{"formula": "tetragonal MgBeSi2P4", "sg": "I-4, #82", "xc": "strained cells' levels (r²SCAN, without spin-orbit coupling)", "deformation potential constant E1 for electrons [eV]": 3.4}